First-principles data

## VNi6Cu [P-6m2, no. 187]
r2SCAN results
plasma frequency: 2.43 eV
rms band velocity at the Fermi level: 1.73 ×10⁵ m/s
bulk resistivity × electron mean free path: 16.1 ×10⁻¹⁶ Ω m²
minimum plasma frequency: 2.29 eV
maximum plasma frequency: 2.68 eV
ρ × λ (best axis): 11.4 ×10⁻¹⁶ Ω m²

## PrVO4 [P21/c]
r2SCAN results
m* of holes at 6° from the normal to (100): 3.5 m0
hole eff. mass (b direction): 3.8 m0
hole effective mass at 6 degrees from the crystallographic c direction: 11 m0